Within r2SCAN, LaCu3P2 in C2/m is found to have an elastic stiffness C46 of 27.1 GPa. hexagonal Y4C2TeS in #187 was studied in r2SCAN, where its EFG Vzz (C) equals 0.34 ×10²¹ V/m², its EFG asymmetry (C) equals 0.00, its EFG Vzz (Te) equals 10.0 ×10²¹ V/m², its EFG asymmetry (Te) equals 0.00, its EFG Vzz (S) equals 1.00 ×10²¹ V/m² and its EFG asymmetry (S) equals 0.00. hexagonal Nb4GeB2As in #187 was studied in r2SCAN, where its nearest-neighbour Nb–B distance equals 2.27 Å, its nearest-neighbour Nb–As distance equals 2.64 Å and its nearest-neighbour Nb–Ge distance equals 2.72 Å. monoclinic BaI2·2H2O in #15 was studied in r²SCAN shifted to the HSE06 gap, where its direct absorption edge (α = 1 μm⁻¹) equals 4.94 eV, its computed absorption edge offset above Eg equals 0.12 eV, its direct absorption edge (α = 10 μm⁻¹) equals 5.49 eV, its direct absorption coefficient at 589 nm equals 0.00 per μm and its theoretical maximum power conversion efficiency of a 0.5 μm thick solar cell from direct absorption equals 0.0 %. Within r2SCAN, rhombohedral Pd3Au3In in #166 is found to have a L* of 81, a redness (a*) of 1, a color parameter b* of 9 and a chroma C* of 9. hexagonal Ti10Si3As3 in #189 was studied in r2SCAN, where its average volume per atom equals 16 Å³ per atom. triclinic KSbSeS in #2 was studied in r²SCAN+rVV10, where its nearest-neighbour Sb–S distance equals 2.44 Å, its nearest-neighbour Sb–Se distance equals 2.59 Å and its nearest-neighbour K–S distance equals 3.18 Å. Within r2SCAN, tetragonal Pd2ZnIn in #123 is found to have a shear elastic modulus of 30.2 GPa, a Young's modulus of 84.7 GPa, a transverse contraction ratio of 0.40, a mass per unit volume of 10.4 g/cm³, a bulk modulus of 145 GPa and a universal anisotropy of 6.7. monoclinic Ba2Zn2Ga3 in #12 was studied in r2SCAN, where its L* equals 75, its redness (a*) equals 2, its color parameter b* equals -1 and its chroma C* equals 2. RbHgBeF6 in C2 was studied in r2SCAN, where its magnitude of ms(Hg) with SOC equals 0.29 Bohr magnetons. CsKMoF6 in P-31c was studied in r²SCAN+U, where its 2p orbital population per F atom (occupied states) equals 5.6 and its DOS-weighted average of E − E_VBM over occupied F 2p states equals -4.04 eV. Within r2SCAN, hexagonal SmZn5 in #191 is found to have a bulk modulus of 90 GPa.